Computed values

At the PBEsol level, a (0001) slab of C40 niobium disilicide (t$_{film}$ = 8.8 Å) shows an E$_{surf}$ of 2.50 J m-2. At the r2SCAN level, a (1 0 0) slab of Zn$_3$Mg$_4$O$_7$ (C2/m) (t$_{film}$ = 9.5 Å) shows an E$_{surf}$ of 1.43 J m-2.